Computed values

We ran HSE on a Sn_C-Al_C pair in carbon (Fd-3m) (charge 0, spin 1/2, about Cs symmetry, nucleus: Sn with 6 C at 1.95 to 2.42 Å and 1 Al at 2.32 Å, part of the defect, 2.13 Å from the atom with the most spin) (remark: the isotropic part lacks core polarization) and found that its principal ¹¹⁹Sn hyperfine value (smallest in size) is -304 MHz, its principal ¹¹⁹Sn hyperfine value (middle in size) is -312 MHz and its principal ¹¹⁹Sn hyperfine value (largest in size) is -402 MHz.

We ran HSE on Ir_Sn in rutile tin dioxide (charge +1, spin 1, about D2h symmetry, nucleus: Sn with 6 O at 2.05 to 2.15 Å, 3.73 Å from the atom with the most spin, mean of 4 alike) (remark: the isotropic part lacks core polarization) and found that its principal ¹¹⁹Sn hyperfine value (smallest in size) is 1.42 MHz, its principal ¹¹⁹Sn hyperfine value (middle in size) is 6.88 MHz and its principal ¹¹⁹Sn hyperfine value (largest in size) is 7.04 MHz.